{"compound": "intermetallic Y₈Ag₂Ga", "space_group": "No. 12", "method": "DFT (r2SCAN)", "remark": "metallic, and in good metals electrons carry most of the heat", "bulk over shear modulus": 2.06, "longitudinal sound speed [km/s]": 4.04, "transverse sound speed [km/s]": 2.19, "mean sound speed [km/s]": 2.45, "Debye temperature [K]": 240, "minimum lattice thermal conductivity [W/(m K)]": 0.51}
{"compound": "scandium chromium tantalum oxide ScCrTaO₆", "space_group": "No. 102", "method": "r²SCAN+U shifted to the HSE06 gap", "refractive index at 589 nm (across c)": 3.01, "refractive index at 589 nm (along c)": 2.72}